Computed values

When MoBr3 adsorbed on Mo/Si-terminated tetragonal MoSi2(110) is calculated with detailed balance with unit sticking on r²SCAN+rVV10//rev-vdW-DF2 (remark: the same calculation in rev-vdW-DF2 missed its lab check on binding energies), the log10 of the desorption rate constant in s⁻¹ (200 °C) is -33.1, the log10 of the desorption rate constant in s⁻¹ (300 °C) is -24.2 and the log10 of the desorption rate constant in s⁻¹ (400 °C) is -17.9.
We ran detailed balance with unit sticking on RPBE//rev-vdW-DF2 on Al(CH$_3$)F$_2$/CoAl(110) with mixed Al/Co termination (remark: the same calculation in rev-vdW-DF2 missed its lab check on binding energies; some starts fell apart, so it may be short-lived) and found that its log10 of the desorption rate constant in s⁻¹ (200 °C) is 8.1, its log10 of the desorption rate constant in s⁻¹ (300 °C) is 9.7 and its log10 of the desorption rate constant in s⁻¹ (400 °C) is 10.8.
When CH$_3$NC(CH$_3$)NCH$_2$/NiSi(111) with mixed Ni/Si termination is calculated with detailed balance with unit sticking on r²SCAN+rVV10//rev-vdW-DF2 (remark: the same calculation in rev-vdW-DF2 missed its lab check on binding energies), the log10 of the desorption rate constant in s⁻¹ (200 °C) is -17.9, the log10 of the desorption rate constant in s⁻¹ (300 °C) is -11.3 and the log10 of the desorption rate constant in s⁻¹ (400 °C) is -6.7.
When C$_2$H$_6$ adsorbate on NiSi$_2$(111), Si-terminated is calculated with detailed balance with unit sticking on optB88-vdW//rev-vdW-DF2 (remark: the same calculation in rev-vdW-DF2 missed its lab check on binding energies), the log10 of the desorption rate constant in s⁻¹ (200 °C) is 11.5, the log10 of the desorption rate constant in s⁻¹ (300 °C) is 11.8 and the log10 of the desorption rate constant in s⁻¹ (400 °C) is 12.0.
We ran detailed balance with unit sticking on r²SCAN+rVV10//rev-vdW-DF2 on Al(acac)Cl2 adsorbed on Al-terminated θ-CuAl2(001) (acac: acetylacetonate) (remark: the same calculation in rev-vdW-DF2 missed its lab check on binding energies; an adsorbate has partly split) and found that its log10 of the desorption rate constant in s⁻¹ (200 °C) is -2.2, its log10 of the desorption rate constant in s⁻¹ (300 °C) is 1.6 and its log10 of the desorption rate constant in s⁻¹ (400 °C) is 4.2.
When BH$_2$Cl on Mo(110) is calculated with detailed balance with unit sticking on r²SCAN+rVV10//rev-vdW-DF2 (remark: the same calculation in rev-vdW-DF2 missed its lab check on binding energies), the log10 of the desorption rate constant in s⁻¹ (200 °C) is -13.9, the log10 of the desorption rate constant in s⁻¹ (300 °C) is -8.5 and the log10 of the desorption rate constant in s⁻¹ (400 °C) is -4.7.
We ran detailed balance with unit sticking on rev-vdW-DF2 on OCHNCO on Cu(111) (remark: this method missed its lab check on binding energies) and found that its log10 of the desorption rate constant in s⁻¹ (200 °C) is 9.2, its log10 of the desorption rate constant in s⁻¹ (300 °C) is 10.7 and its log10 of the desorption rate constant in s⁻¹ (400 °C) is 11.7.
When SiH$_3$F on the silicon-terminated IrSi(011) surface, Miller index referred to axes b < a < c is calculated with detailed balance with unit sticking on rev-vdW-DF2 (remark: this method missed its lab check on binding energies; some starts fell apart, so it may be short-lived), the log10 of the desorption rate constant in s⁻¹ (200 °C) is 12.2, the log10 of the desorption rate constant in s⁻¹ (300 °C) is 12.6 and the log10 of the desorption rate constant in s⁻¹ (400 °C) is 12.8.
We ran detailed balance with unit sticking on r²SCAN+rVV10//rev-vdW-DF2 on Ir(111) with adsorbed cyclo-C(CH$_3$)CH$_2$CH$_2$CH$_2$CH (remark: the same calculation in rev-vdW-DF2 missed its lab check on binding energies) and found that its log10 of the desorption rate constant in s⁻¹ (200 °C) is 0.1, its log10 of the desorption rate constant in s⁻¹ (300 °C) is 3.3 and its log10 of the desorption rate constant in s⁻¹ (400 °C) is 5.6.
When Al(Me-amd)Cl2 adsorbed on Al-terminated RuAl(100) (Me-amd: N,N'-dimethylacetamidinate) is calculated with detailed balance with unit sticking on r²SCAN+rVV10//rev-vdW-DF2 (remark: the same calculation in rev-vdW-DF2 missed its lab check on binding energies), the log10 of the desorption rate constant in s⁻¹ (200 °C) is -5.1, the log10 of the desorption rate constant in s⁻¹ (300 °C) is -0.7 and the log10 of the desorption rate constant in s⁻¹ (400 °C) is 2.4.
When SiFI3 adsorbed on C49 TiSi2(021) with Si termination (a < c < b setting) is calculated with detailed balance with unit sticking on r²SCAN+rVV10//rev-vdW-DF2 (remark: the same calculation in rev-vdW-DF2 missed its lab check on binding energies; some starts fell apart, so it may be short-lived), the log10 of the desorption rate constant in s⁻¹ (200 °C) is 11.9, the log10 of the desorption rate constant in s⁻¹ (300 °C) is 12.8 and the log10 of the desorption rate constant in s⁻¹ (400 °C) is 13.4.
We ran detailed balance with unit sticking on optB88-vdW//rev-vdW-DF2 on Co(0001) with adsorbed cyclo-CH(CH$_2$CH$_3$)CH$_2$CH$_2$CH$_2$CH$_2$ (remark: the same calculation in rev-vdW-DF2 missed its lab check on binding energies) and found that its log10 of the desorption rate constant in s⁻¹ (200 °C) is 7.7, its log10 of the desorption rate constant in s⁻¹ (300 °C) is 9.2 and its log10 of the desorption rate constant in s⁻¹ (400 °C) is 10.3.
We ran detailed balance with unit sticking on r²SCAN+rVV10//rev-vdW-DF2 on HCN adsorbed on Co/Si-terminated CoSi(100) (remark: the same calculation in rev-vdW-DF2 missed its lab check on binding energies; the slab's lower magnetic state isn't used) and found that its log10 of the desorption rate constant in s⁻¹ (200 °C) is 1.3, its log10 of the desorption rate constant in s⁻¹ (300 °C) is 4.0 and its log10 of the desorption rate constant in s⁻¹ (400 °C) is 5.8.
We ran detailed balance with unit sticking on optB88-vdW//rev-vdW-DF2 on C2H2 adsorbed on Si/Ti-terminated Ti5Si3(0001) (remark: the same calculation in rev-vdW-DF2 missed its lab check on binding energies; the program warned about an electronic state) and found that its log10 of the desorption rate constant in s⁻¹ (200 °C) is -27.4, its log10 of the desorption rate constant in s⁻¹ (300 °C) is -19.6 and its log10 of the desorption rate constant in s⁻¹ (400 °C) is -14.2.
We ran detailed balance with unit sticking on r²SCAN+rVV10//rev-vdW-DF2 on EtCpH adsorbed on Ru/Si-terminated CsCl-type RuSi(110) (EtCpH: 1-ethylcyclopentadiene) (remark: the same calculation in rev-vdW-DF2 missed its lab check on binding energies) and found that its log10 of the desorption rate constant in s⁻¹ (200 °C) is 2.7, its log10 of the desorption rate constant in s⁻¹ (300 °C) is 5.5 and its log10 of the desorption rate constant in s⁻¹ (400 °C) is 7.4.
When adsorbed [Rh(acac)3] on the (211) surface of rhodium (acac: acetylacetonate) is calculated with detailed balance with unit sticking on optB88-vdW//rev-vdW-DF2 (remark: the same calculation in rev-vdW-DF2 missed its lab check on binding energies), the log10 of the desorption rate constant in s⁻¹ (200 °C) is -10.8, the log10 of the desorption rate constant in s⁻¹ (300 °C) is -5.2 and the log10 of the desorption rate constant in s⁻¹ (400 °C) is -1.4.
When SiI$_3$OH adsorbate on Mo$_5$Si$_3$(110), Si-terminated is calculated with detailed balance with unit sticking on optB88-vdW//rev-vdW-DF2 (remark: the same calculation in rev-vdW-DF2 missed its lab check on binding energies), the log10 of the desorption rate constant in s⁻¹ (200 °C) is 7.4, the log10 of the desorption rate constant in s⁻¹ (300 °C) is 9.2 and the log10 of the desorption rate constant in s⁻¹ (400 °C) is 10.5.
When H$_2$/RhAl(110) with mixed Al/Rh termination is calculated with detailed balance with unit sticking on optB88-vdW//rev-vdW-DF2 (remark: the same calculation in rev-vdW-DF2 missed its lab check on binding energies), the log10 of the desorption rate constant in s⁻¹ (200 °C) is 10.5, the log10 of the desorption rate constant in s⁻¹ (300 °C) is 11.2 and the log10 of the desorption rate constant in s⁻¹ (400 °C) is 11.6.
When CoI$_2$ adsorbate on CoSi$_2$(111), Si-terminated is calculated with detailed balance with unit sticking on optB88-vdW//rev-vdW-DF2 (remark: the same calculation in rev-vdW-DF2 missed its lab check on binding energies), the log10 of the desorption rate constant in s⁻¹ (200 °C) is -21.7, the log10 of the desorption rate constant in s⁻¹ (300 °C) is -14.9 and the log10 of the desorption rate constant in s⁻¹ (400 °C) is -10.1.
When CH3F adsorbed on Si-terminated tetragonal WSi2(112) is calculated with detailed balance with unit sticking on r²SCAN+rVV10//rev-vdW-DF2 (remark: the same calculation in rev-vdW-DF2 missed its lab check on binding energies), the log10 of the desorption rate constant in s⁻¹ (200 °C) is 12.0, the log10 of the desorption rate constant in s⁻¹ (300 °C) is 12.2 and the log10 of the desorption rate constant in s⁻¹ (400 °C) is 12.3.
When SiH$_3$CH$_3$ on Si-terminated TiSi(210) (b < c < a setting) is calculated with detailed balance with unit sticking on r²SCAN+rVV10//rev-vdW-DF2 (remark: the same calculation in rev-vdW-DF2 missed its lab check on binding energies), the log10 of the desorption rate constant in s⁻¹ (200 °C) is 4.2, the log10 of the desorption rate constant in s⁻¹ (300 °C) is 6.3 and the log10 of the desorption rate constant in s⁻¹ (400 °C) is 7.8.
When AlH2Cp adsorbed on Al-terminated Al3Ti(110) is calculated with detailed balance with unit sticking on r²SCAN+rVV10//rev-vdW-DF2 (remark: the same calculation in rev-vdW-DF2 missed its lab check on binding energies), the log10 of the desorption rate constant in s⁻¹ (200 °C) is -7.4, the log10 of the desorption rate constant in s⁻¹ (300 °C) is -3.0 and the log10 of the desorption rate constant in s⁻¹ (400 °C) is 0.1.
We ran detailed balance with unit sticking on optB88-vdW//rev-vdW-DF2 on Al(CH$_2$CHCH$_2$)I$_2$/IrAl(110) with mixed Al/Ir termination (remark: the same calculation in rev-vdW-DF2 missed its lab check on binding energies) and found that its log10 of the desorption rate constant in s⁻¹ (200 °C) is -17.6, its log10 of the desorption rate constant in s⁻¹ (300 °C) is -11.2 and its log10 of the desorption rate constant in s⁻¹ (400 °C) is -6.6.
When Al(CH$_3$)$_2$F on W(110) is calculated with detailed balance with unit sticking on r²SCAN+rVV10//rev-vdW-DF2 (remark: the same calculation in rev-vdW-DF2 missed its lab check on binding energies; a bond is so stretched that an adsorbate may be little more than its pieces; some starts fell apart, so it may be short-lived), the log10 of the desorption rate constant in s⁻¹ (200 °C) is -6.5, the log10 of the desorption rate constant in s⁻¹ (300 °C) is -2.1 and the log10 of the desorption rate constant in s⁻¹ (400 °C) is 0.9.
We ran detailed balance with unit sticking on rev-vdW-DF2 on TaCl$_5$ adsorbate on TaSi$_2$(10$\bar{1}$2), Si-terminated (remark: this method missed its lab check on binding energies) and found that its log10 of the desorption rate constant in s⁻¹ (200 °C) is -0.1, its log10 of the desorption rate constant in s⁻¹ (300 °C) is 3.1 and its log10 of the desorption rate constant in s⁻¹ (400 °C) is 5.3.
We ran detailed balance with unit sticking on r²SCAN+rVV10//rev-vdW-DF2 on CH$_3$CHCH$_2$ on the silicon-terminated PtSi(011) surface, Miller index referred to axes b < a < c (remark: the same calculation in rev-vdW-DF2 missed its lab check on binding energies) and found that its log10 of the desorption rate constant in s⁻¹ (200 °C) is -3.2, its log10 of the desorption rate constant in s⁻¹ (300 °C) is 0.4 and its log10 of the desorption rate constant in s⁻¹ (400 °C) is 3.0.
We ran detailed balance with unit sticking on rev-vdW-DF2 on Ta((CH3)3CN)(N(CH3)2)3 adsorbed on N-terminated ε-TaN(10-11) (remark: this method missed its lab check on binding energies; some starts fell apart, so it may be short-lived) and found that its log10 of the desorption rate constant in s⁻¹ (200 °C) is -19.0, its log10 of the desorption rate constant in s⁻¹ (300 °C) is -11.8 and its log10 of the desorption rate constant in s⁻¹ (400 °C) is -6.7.
When acetylacetone (Hacac) adsorbed on the Ru(10$\bar{1}$5) surface (Hacac: acetylacetone (enol)) is calculated with detailed balance with unit sticking on r²SCAN+rVV10//rev-vdW-DF2 (remark: the same calculation in rev-vdW-DF2 missed its lab check on binding energies), the log10 of the desorption rate constant in s⁻¹ (200 °C) is -11.3, the log10 of the desorption rate constant in s⁻¹ (300 °C) is -6.1 and the log10 of the desorption rate constant in s⁻¹ (400 °C) is -2.5.
We ran detailed balance with unit sticking on rev-vdW-DF2 on SiH3CH3 adsorbed on Ni-terminated δ-Ni2Si(100) (axes b < a < c) (remark: this method missed its lab check on binding energies) and found that its log10 of the desorption rate constant in s⁻¹ (200 °C) is -2.3, its log10 of the desorption rate constant in s⁻¹ (300 °C) is 0.9 and its log10 of the desorption rate constant in s⁻¹ (400 °C) is 3.1.
When SiH3Cl adsorbed on Si-terminated ZrSi2(021) (axes c < a < b) is calculated with detailed balance with unit sticking on rev-vdW-DF2 (remark: this method missed its lab check on binding energies), the log10 of the desorption rate constant in s⁻¹ (200 °C) is 11.0, the log10 of the desorption rate constant in s⁻¹ (300 °C) is 11.7 and the log10 of the desorption rate constant in s⁻¹ (400 °C) is 12.2.
We ran detailed balance with unit sticking on rev-vdW-DF2 on atomic I adsorbed on Al/Sc-terminated Al3Sc(111) (remark: this method missed its lab check on binding energies) and found that its log10 of the desorption rate constant in s⁻¹ (200 °C) is -18.3, its log10 of the desorption rate constant in s⁻¹ (300 °C) is -12.7 and its log10 of the desorption rate constant in s⁻¹ (400 °C) is -8.8.
We ran detailed balance with unit sticking on RPBE//rev-vdW-DF2 on AlCl3 adsorbed on Al-terminated Al3Ta(110) (remark: the same calculation in rev-vdW-DF2 missed its lab check on binding energies) and found that its log10 of the desorption rate constant in s⁻¹ (200 °C) is 1.9, its log10 of the desorption rate constant in s⁻¹ (300 °C) is 4.4 and its log10 of the desorption rate constant in s⁻¹ (400 °C) is 6.1.